DFT results

Task: estimate the DFT-HSE06 result for Al<sub>2</sub>Cd<sub>2</sub>MgCa (P-3m1, no. 164) (in the CaMgZn<sub>2</sub>Al<sub>2</sub> lattice).
Answer: average DOS within approximately ±0.2 eV of the Fermi level 0.265 states/eV per atom

Q: What does DFT-PBEsol give for ThTlAuSe3 (Cmcm)?
A: The theoretical lowest direct bandgap is 1.546 eV.

Task: estimate the DFT-PBEsol result for RuMo<sub>8</sub> (I4/mmm, no. 139).
Answer: K<sub>0</sub> 282 GPa

Task: estimate the DFT-r2SCAN result for ordered Hf<sub>1.5</sub>Ti<sub>0.5</sub>O (C2/m, no. 12).
Answer: atomic volume 14.5 Å³ per atom